Computed values

Pb2Pd3Ge in R-3m by AM05 => DOS within ~0.2 eV of EF 0.505 states/eV per atom
LuYZrTa in Pmm2, orthorhombic, -1.5% biaxial strain in the (001) plane by DFT-PBEsol => DOS within ~0.2 eV of EF 1.044 states/eV per atom, avg. Fermi velocity vF 2.515 10⁵ m/s, strain energy 5.542 meV per atom, mean in-plane normal stress in the tension-positive convention -2.182 GPa
NiCu3 in R-3m, rhombohedral, -1% biaxial strain in the (0001) plane by DFT-PBEsol => DOS within ~0.2 eV of EF 0.500 states/eV per atom, avg. Fermi velocity vF 5.556 10⁵ m/s, strain energy 2.651 meV per atom, mean in-plane normal stress in the tension-positive convention -3.799 GPa
Sr2Ta2Ir4Ga in C2/m, monoclinic by DFT-PBE => DOS within ~0.2 eV of EF 0.507 states/eV per atom
Ir2PtNiSi4 in Pm, monoclinic, -1% biaxial strain in the (100) plane by AM05 => DOS within ~0.2 eV of EF 0.242 states/eV per atom, strain energy 3.424 meV per atom, mean in-plane normal stress in the tension-positive convention -3.955 GPa
HfTiSiGe in Pmm2, at 8 GPa by DFT-PBE => DOS within ~0.2 eV of EF 0.507 states/eV per atom
CoAg in P-6m2, hexagonal, -2.4% uniaxial strain along [1-100] by DFT-PBEsol => DOS within ~0.2 eV of EF 1.172 states/eV per atom, avg. Fermi velocity vF 2.965 10⁵ m/s, near-EF spin polarization -75.03 %, highest spin magnetic moment among all atomic sites 1.788 μ_B, strain energy 4.382 meV per atom, σ_uniaxial (tensile > 0) -3.787 GPa
WMoTiSi3 in Amm2, orthorhombic by DFT-r2SCAN => DOS within ~0.2 eV of EF 0.135 states/eV per atom
rocksalt hafnium(III) nitride, -3% uniaxial strain along [001], other dimensions held by DFT-PBE => DOS within ~0.2 eV of EF 0.293 states/eV per atom, avg. Fermi velocity vF 11.00 10⁵ m/s, σ_uniaxial (tensile > 0) -20.54 GPa
PdNi3Ge4 in Pm, monoclinic, -1.6% biaxial strain in the (010) plane by DFT (LDA) => DOS within ~0.2 eV of EF 0.277 states/eV per atom, strain energy 2.992 meV per atom, mean in-plane normal stress in the tension-positive convention -2.303 GPa
Zr2CN in C2/m, +3.6% biaxial strain in the (001) plane by AM05 => DOS within ~0.2 eV of EF 0.272 states/eV per atom, strain energy 50.95 meV per atom, mean in-plane normal stress in the tension-positive convention 17.11 GPa
Sn7C in P-43m, cubic by LAK => DOS within ~0.2 eV of EF 0.221 states/eV per atom
Ta3Ga in Pm-3n by DFT-r2SCAN => DOS within ~0.2 eV of EF 1.322 states/eV per atom
VSiC2 in P63mc by DFT-PBEsol => DOS within ~0.2 eV of EF 0.495 states/eV per atom
Sc3PbC in Pm-3m, cubic, +1.5% biaxial strain in the (001) plane by PW91 => DOS within ~0.2 eV of EF 0.540 states/eV per atom, strain energy 5.903 meV per atom, mean in-plane normal stress in the tension-positive convention 3.193 GPa
LaRh2As2 in P4/nmm, +1.5% biaxial strain in the (001) plane, other dimensions held by LAK => DOS within ~0.2 eV of EF 0.679 states/eV per atom
TlIn2 in P6/mmm, on the lattice of TlBi2 by DFT-PBE (remark: doubtful) => DOS within ~0.2 eV of EF 0.551 states/eV per atom, avg. Fermi velocity vF 8.614 10⁵ m/s
AgCoO2 in P4/mmm, at 8 GPa by DFT-PBE (remark: not the ground state) => DOS within ~0.2 eV of EF 1.024 states/eV per atom, avg. Fermi velocity vF 2.354 10⁵ m/s, near-EF spin polarization -66.38 %, highest spin magnetic moment among all atomic sites 2.581 μ_B
T′-phase lanthanum copper oxide by r2SCAN+D4 (remark: doubtful) => DOS within ~0.2 eV of EF 0.105 states/eV per atom
In3Au3GaSb in R3m by DFT-PBEsol (remark: doubtful: it relaxed to a cell whose proportions differ from the given one's by over 8%) => DOS within ~0.2 eV of EF 0.411 states/eV per atom
TaWCN in P3m1, trigonal by DFT-r2SCAN => DOS within ~0.2 eV of EF 0.216 states/eV per atom, avg. Fermi velocity vF 4.449 10⁵ m/s
Zn6GaBi in R-3m, rhombohedral, on the lattice of Cd6GaBi by DFT-PBE => DOS within ~0.2 eV of EF 0.449 states/eV per atom
Te2O3Se3 in Cmm2, orthorhombic, at 4 GPa by DFT-PBEsol => DOS within ~0.2 eV of EF 0.613 states/eV per atom
alpha-manganese monotelluride in P63/mmc, hexagonal, on the lattice of CrTe by DFT (LDA) => DOS within ~0.2 eV of EF 0.866 states/eV per atom, avg. Fermi velocity vF 3.195 10⁵ m/s, near-EF spin polarization -16.75 %, highest spin magnetic moment among all atomic sites 3.648 μ_B [experiment: unstrained MnTe (NiAs type, P63/mmc): ordered moment = 5 μB (for Mn)]
ordered Mg0.5Hg0.5Se in P4/mmm, tetragonal, at 1.5 GPa by DFT (LDA) => DOS within ~0.2 eV of EF 0.245 states/eV per atom, avg. Fermi velocity vF 6.827 10⁵ m/s
TiTaSiGe in Pmm2, +0.8% biaxial strain in the (010) plane by DFT-PBEsol => DOS within ~0.2 eV of EF 0.500 states/eV per atom, strain energy 1.170 meV per atom, mean in-plane normal stress in the tension-positive convention 1.456 GPa
Ti2VTa2C5 in R-3m, rhombohedral by SCAN => DOS within ~0.2 eV of EF 0.322 states/eV per atom
TaMoGe2Si2 in Amm2 by DFT-PBE => DOS within ~0.2 eV of EF 0.294 states/eV per atom
WVO4 in Cmmm, orthorhombic, +2% biaxial strain in the (001) plane, other dimensions held by DFT (LDA) => DOS within ~0.2 eV of EF 0.556 states/eV per atom, strain energy 16.68 meV per atom, mean in-plane normal stress in the tension-positive convention 13.27 GPa
Nb2CAl in P63/mmc, hexagonal, on the lattice of Nb2CSn by DFT-r2SCAN => DOS within ~0.2 eV of EF 0.461 states/eV per atom
TaReS4 in P-6m2 by DFT-PBE => DOS within ~0.2 eV of EF 0.730 states/eV per atom
Pt2HgCoO4 in P2/m, monoclinic by DFT-r2SCAN (remark: doubtful) => DOS within ~0.2 eV of EF 0.491 states/eV per atom